DFT results

SCAN run on (110)-oriented Pb3 Se2 Te1 surface (space group P2/m), 11.4 Å thick finished: E_vac − E_CBM = 4.17 eV
DFT (PBEsol) run on BeTlBr3 (space group C2/m), (001) surface, 16.3 Å film finished: E_vac − E_CBM = 3.07 eV
TASK run on (110)-oriented Ca1 O4 Sb1 surface (space group P-1), 11.4 Å thick finished: E_vac − E_CBM = 2.64 eV
r2SCAN meta-GGA run on (111)-oriented Cs2 I6 Po1 surface (space group Fm-3m), 13.5 Å thick finished: E_vac − E_CBM = 4.08 eV
HSE06 hybrid DFT run on (010)-oriented Cu2 Ge1 O3 surface (space group Cc), 5.3 Å thick finished: E_vac − E_CBM = 4.18 eV
HSE06 hybrid DFT run on W2S3Te, sheet (remark: doubtful) finished: E_vac − E_CBM = 4.13 eV
HISS run on (11-20)-oriented Cu1 K1 Te1 surface (space group P-6m2), 6.6 Å thick finished: E_vac − E_CBM = 2.20 eV
HISS run on (010)-oriented Cu1 Ni1 S3 Sb1 surface (space group P212121), 11.1 Å thick finished: E_vac − E_CBM = 4.49 eV
vdW-DF3-opt2 run on (110)-oriented Bi2 O7 Ti2 surface (space group C2/m), 11.2 Å thick finished: E_vac − E_CBM = 4.03 eV
GAM run on (11-20)-oriented Al3 Ga1 N2 P2 surface (space group P3m1), 8.7 Å thick finished: E_vac − E_CBM = 3.85 eV
DFT (PBEsol) run on (100)-oriented F1 H3 K4 surface (space group I4/mmm), 8.2 Å thick finished: E_vac − E_CBM = 0.72 eV
SCAN+rVV10 run on (010)-oriented H2 Rb2 Te1 surface (space group C2/c), 11.8 Å thick finished: E_vac − E_CBM = 0.95 eV
DFT (PBEsol) run on (11-20)-oriented Hg3 Mg1 Se1 Te3 surface (space group R3m), 11.3 Å thick finished: E_vac − E_CBM = 4.49 eV
optB88-vdW run on (100)-oriented H4 K2 Mg1 surface (space group I4/mmm), 10.0 Å thick finished: E_vac − E_CBM = 0.51 eV
HSE06 hybrid DFT run on (010)-oriented wurtzite-derived BeSiN2 surface, 14.4 Å thick finished: E_vac − E_CBM = 2.34 eV
r2SCAN meta-GGA run on KNa2VO4 (space group I-42m), (100) surface, 8.6 Å film finished: E_vac − E_CBM = 2.59 eV
r²SCAN+rVV10 run on (110)-oriented O4 Sn1 Zr1 surface (space group C2/c), 9.2 Å thick finished: E_vac − E_CBM = 2.99 eV
HISS run on YFeF6 (space group Fm-3m), (001) surface, 4.1 Å film finished: E_vac − E_CBM = 3.92 eV
DFT (PBEsol) run on InGaAlP3 (space group Cmc21), (110) surface, 3.9 Å film finished: E_vac − E_CBM = 3.55 eV
HSE06+D3(BJ) run on AgP2VS6 (space group P2/c), sheet, 1 layer (remark: not the ground state) finished: E_vac − E_CBM = 5.08 eV
HISS+SOC run on (100)-oriented Cu2 Ga1 In1 Se2 Te2 surface (space group C2), 8.8 Å thick finished: E_vac − E_CBM = 3.49 eV
DFT (PBEsol) run on (110)-oriented Ca2 Hf3 O8 surface (space group C2/m), 5.5 Å thick finished: E_vac − E_CBM = 2.48 eV
r²SCAN+rVV10 run on (100)-oriented As2 Ba1 Mn1 O8 surface (space group C2/m), 4.0 Å thick (remark: not the ground state) finished: E_vac − E_CBM = 6.48 eV
DFT (PBEsol) run on (100)-oriented Al1 Fe1 La2 O6 surface (space group I4/m), 8.1 Å thick (remark: not the ground state) finished: E_vac − E_CBM = 4.50 eV
DFT (PBEsol) run on (11-20)-oriented Bi1 K1 Se1 Te1 surface (space group R3m), 4.4 Å thick finished: E_vac − E_CBM = 2.74 eV
r2SCAN meta-GGA run on Ag1 Mg1 Rb1 Te2, slab cut parallel to the (100) plane, thickness ≈ 9 Å, Se substituted for the outermost Te finished: E_vac − E_CBM = 2.46 eV
HSE06 hybrid DFT run on (110)-oriented Li1 O1 surface (space group Pnma), 7.9 Å thick finished: E_vac − E_CBM = 1.44 eV
r²SCAN+D3(BJ) run on Sn3S2Se4 (space group C2/m), sheet, 2 layers finished: E_vac − E_CBM = 5.23 eV
MS0 run on (101)-oriented Bi2 Ca1 F8 surface (space group I4/mmm), 10.0 Å thick finished: E_vac − E_CBM = 3.34 eV
DFT (PBEsol) run on (11-20)-oriented Cu1 S2 Y1 surface (space group P3m1), 7.7 Å thick finished: E_vac − E_CBM = 2.95 eV
r²SCAN+D3(BJ)-ATM run on (010)-oriented As1 In5 Sb4 surface (space group Cm), 9.1 Å thick finished: E_vac − E_CBM = 3.76 eV
r2SCAN meta-GGA run on (010)-oriented Ca1 Mg1 P2 Sr1 surface (space group Cmc21), 8.2 Å thick finished: E_vac − E_CBM = 1.65 eV